Calculated properties

HSE06+D3 predicts that Hf₂TiSe₆ [C2/m, No. 12] has an average bond length from Hf to its 6 closest atoms of 2.649 angstrom.
r²SCAN+D3(BJ) gives Hf₃SnS₄Se₂Te₂ [Cm, No. 8] an average bond length from Hf to its 6 closest atoms of 2.668 angstrom and an average bond length from Sn to its 6 closest atoms of 2.703 angstrom.
r²SCAN gives LaY₃Hf₂Zr₂O₁₄ [C2/m, No. 12] an average bond length from Hf to its 6 closest atoms of 2.064 angstrom and an average bond length from Zr to its 6 closest atoms of 2.088 angstrom.
r²SCAN predicts that HfTi₂MoC₂N₂ [C2, No. 5] has an average bond length from Hf to its 6 closest atoms of 2.203 angstrom.
r²SCAN+rVV10 gives HfZrNb₂Se₆Te₂ [Pm, No. 6] an average bond length from Hf to its 6 closest atoms of 2.748 angstrom and an average bond length from Zr to its 6 closest atoms of 2.684 angstrom.